In experiments on BiAsO4 (I41/a), the density is 7.64 g/cm³ (tetrarooseveltite, scheelite type, from X-ray cell). Calculations on bismuth(III) arsenate (No. 88) with r2SCAN+rVV10 yield a density of 7.68 g/cm^3, an energy relative to the most stable decomposition products of -147 meV/atom and a crystal binding energy relative to isolated atoms of 4.33 eV atom⁻¹.
Calculations on Al8MgBa3 (No. 123) with r2SCAN meta-GGA yield a density of 3.41 g/cm^3, an energy relative to the most stable decomposition products of 38 meV/atom, a crystal binding energy relative to isolated atoms of 3.28 eV atom⁻¹ and a D(EF) of 0.43 per eV per atom.
Calculations on RbSiN2H (Pca21) with r2SCAN+rVV10 yield a density of 3.77 g/cm^3, an energy relative to the most stable decomposition products of 0 meV/atom and a crystal binding energy relative to isolated atoms of 4.33 eV atom⁻¹.
Calculations on LaNi2AsN (Cmcm) with r2SCAN meta-GGA yield a density of 7.87 g/cm^3, an energy relative to the most stable decomposition products of -15 meV/atom, a crystal binding energy relative to isolated atoms of 5.01 eV atom⁻¹ and a D(EF) of 0.70 per eV per atom.
When AlSrSiN3 (orthorhombic, Cmc21) is measured, the density is 4.145 g/cm³ (calculated from X-ray cell). With r2SCAN+rVV10, we obtain for AlSrSiN3 (No. 9) a density of 4.21 g/cm^3, an energy relative to the most stable decomposition products of 1 meV/atom and a crystal binding energy relative to isolated atoms of 5.68 eV atom⁻¹.
Calculations on HZO (No. 4) with r2SCAN meta-GGA yield a density of 8.20 g/cm^3, an energy relative to the most stable decomposition products of 19 meV/atom and a crystal binding energy relative to isolated atoms of 7.66 eV atom⁻¹.
With r2SCAN+rVV10, we obtain for Sn4Sr3Se7 (No. 8) a density of 5.28 g/cm^3 and a crystal binding energy relative to isolated atoms of 4.02 eV atom⁻¹.
With r2SCAN+rVV10, we obtain for chalcopyrite BeSiP2 a density of 2.48 g/cm^3, an energy relative to the most stable decomposition products of -153 meV/atom and a crystal binding energy relative to isolated atoms of 4.40 eV atom⁻¹.
With r2SCAN meta-GGA, we obtain for L12 Pt3Ti (No. 221) a density of 17.44 g/cm^3, an energy relative to the most stable decomposition products of -80 meV/atom, a crystal binding energy relative to isolated atoms of 6.35 eV atom⁻¹ and a D(EF) of 0.25 per eV per atom.
Experiment gives Cr2NaK3O8 (P-3m1) a density of 2.767 g/cm³ (hexagonal). Calculations on trigonal Cr2NaK3O8 with r2SCAN meta-GGA yield a density of 2.82 g/cm^3, an energy relative to the most stable decomposition products of -9 meV/atom and a crystal binding energy relative to isolated atoms of 4.52 eV atom⁻¹.
With r2SCAN meta-GGA, we obtain for ZnPb2Ba2F10 (No. 139) a density of 6.55 g/cm^3, an energy relative to the most stable decomposition products of 4 meV/atom and a crystal binding energy relative to isolated atoms of 4.55 eV atom⁻¹.
With r2SCAN+rVV10, we obtain for PbPt (No. 194) a density of 15.22 g/cm^3, an energy relative to the most stable decomposition products of -62 meV/atom, a crystal binding energy relative to isolated atoms of 4.90 eV atom⁻¹ and a D(EF) of 0.45 per eV per atom.